Calculated properties

Formula; Space group; Theory; Result
NiGa2; P4/mmm; PBEsol; "average DOS within approximately ±0.2 eV of the Fermi level 0.482 states/eV per atom; mean Fermi velocity ⟨vF⟩ 6.730 10⁵ m/s"
MnKF2Cl2; P4/mmm, no. 123; MACE-MPA-0 (machine-learned potential); B0 39 GPa
Ti3Sc3P2As3Sb; Cm, no. 8; HSE12s; computed bandgap energy 0.00 eV
CdHg3S4; I-42m; HSE06; "a-axis lattice constant 5.921 angstrom; cell length c 11.85 angstrom; mass per unit volume 6.734 g/cm3; ⟨dNN⟩ 2.559 angstrom"